First-principles data

[MS2] O4TiV (Pmc2_1, no. 26), +1.5% biaxial strain in the (001) plane: largest spin moment on one atom = 1.044 μB
[PBEsol+SOC] BiFeO6Y2 (R3, no. 146) (remark: not the ground state): largest spin moment on one atom = 3.920 μB, largest orbital moment on one atom, in size = 0.023 μB